DFT results

chalcopyrite MgSiN2 (I-42d), (110) surface, 9.8 Å film | TPSS (remark: doubtful: it includes the strain energy of another functional's geometry) | E_surf: 2.10 J m⁻²
epsilon-Cu3Sb (Pmmn), (100) surface, 4.3 Å film | DFT (PBE) | average nearest-neighbor distance: 2.573 Å | distance between the top and bottom atomic planes of the slab: 2.658 Å | shortest nearest-neighbor distance: 2.510 Å
ordered Si0.5Ge0.25Sn0.25(11-20) surface (No. 156), H-terminated 4.1 Å slab | DFT (PBEsol) | valence band maximum below the vacuum level: 5.47 eV
CuS(001) surface (No. 63), d_slab = 21.1 Å | DFT (PBEsol) | vacuum work function: 3.76 eV
osbornite (TiN), (110)-oriented surface, d_slab = 8.9 Å | DFT (PBE) | vacuum work function: 3.04 eV [experiment: TiN (Fm-3m): work function 3.75 eV]
SnGe2O6(001) surface (No. 15), d_slab = 10.6 Å | r2SCAN meta-GGA | valence band maximum below the vacuum level: 7.51 eV
HfSiO4(010) surface (No. 65), d_slab = 16.4 Å | DFT (PBE) | electron affinity: 5.63 eV
B2 MgTl (Pm-3m), neutral Mg vacancy, 32-atom cell, Tl-rich | DFT (PBEsol) | defect formation energy: 0.27 eV
YTaBr8 (P2) | DFT-LDA | electron effective mass: 1.51 m0
Pt4Pd (No. 12) | r2SCAN meta-GGA | DOS near EF (about ±0.2 eV): 1.721 states/eV per atom
SrNbRu2Si2 (P4mm), Bi substituting for Si (site 2 of 2), 25% Bi | DFT (PBE) | lattice constant a: 4.176 Å | c lattice constant: 7.228 Å | average distance from the dopant site to its 4 nearest neighbors: 2.836 Å | per-atom volume change ΔV/V0: 4.602 %
Rb4PCl (Pmn21) | DFT (PBEsol) | average volume per atom: 39.6 Å3/atom
Ti2GaAs3 (No. 187) | DFT (PBE) | DOS near EF (about ±0.4 eV): 0.603 states/eV per atom
GaAlAs2 (Pmn21), (100) surface, 6.1 Å film | PET-OMat-S (machine-learned potential) | E_surf: 0.60 J m⁻²
ZnGeN2 (R3m), In substituting for Ge, 1 in 7 | DFT (PBEsol) | lattice constant a: 3.198 Å | c lattice constant: 15.88 Å | average distance from the dopant site to its 4 nearest neighbors: 2.156 Å | per-atom volume change ΔV/V0: 1.745 %
TiNi2AuZn2(110) surface (No. 99), d_slab = 8.4 Å | revPBE | net magnetic moment μ: 0.00 μB/atom
Hf2ZrSe6 (No. 162), two-dimensional crystal, 2 ML | DFT-LDA | computed E_gap: 0.31 eV
rhombohedral Bi(0001) surface, d_slab = 7.7 Å | DFT (PBEsol) | DOS near EF (about ±0.2 eV): 0.128 states/eV per atom
Ni2InSb (Pmn21), (100) surface, 7.6 Å film | AM05 | vacuum work function: 4.26 eV
fcc Ti(110) surface, d_slab = 10.0 Å | DFT (PBE) (remark: doubtful: it includes the strain energy of another functional's geometry) | E_surf: 1.87 J m⁻² [experiment: Ti (phase not stated): mean surface energy 1.7 J/m² (high temperature, printed temperature unit doubtful)]
β-Ge3N4(0001) surface (No. 176), d_slab = 4.7 Å | PBE+D3 | valence band maximum below the vacuum level: 6.10 eV
Co3Ag3Sb2 (No. 99), point defect Sn_Sb (13-fold site), 12.5% Sn-doped | DFT (PBEsol) | DOS near EF (about ±0.4 eV): 0.892 states/eV per atom | spin polarization P close to the Fermi level: -43.38 % | total spin magnetic moment of the cell: 14.51 μB | maximum local spin moment: 1.557 μB
alpha-WSi2(001) surface, d_slab = 15.7 Å | DFT (PBE) | average nearest-neighbor distance: 2.582 Å | distance between the top and bottom atomic planes of the slab: 14.28 Å | shortest nearest-neighbor distance: 2.546 Å
Ti3Co3GeSi2 (No. 189), point defect As_Si, 16.7% As-doped | DFT-LDA | lattice constant a: 5.937 Å | c lattice constant: 3.695 Å | average distance from the dopant site to its 9 nearest neighbors: 2.487 Å | per-atom volume change ΔV/V0: 0.409 %